DFT results

[r²SCAN+rVV10] otherwise H-covered Si(110), reaction Si2H5* → SiH* + SiH4(g) (elimination from an adsorbed fragment; the group's SiH3 leaves with one of its own H atoms) at two bonded surface atoms (Si-Si2H5 and Si-H), 1.25 nm² cell (remark: not checked against measurements; no saddle was found): activation barrier = 2.15 eV
[r²SCAN+rVV10] α-cristobalite SiO2 cut along the (101) plane and hydroxylated to 4.9 Q³ Si–OH groups per nm², etch step (*O)3Hf(OH) + HF(g) + H2O(g) → (*O)3HfF + H2O(g) + H2O(g) (HF replacing OH, with H2O as the proton's relay; Hf in place of the reacting Si atom), lateral cell size: 1.63 nm² (remark: this method missed its lab check on barriers; a barrierless path may exist; the saddle may be that of another motion): activation barrier (from an intermediate) = 0.71 eV, relative TS energy (separated reactants = 0) = -1.57 eV, reverse barrier from an intermediate = 0.70 eV, overall activation energy (maximum energy rise from any state to any later state, desorption included) = 1.80 eV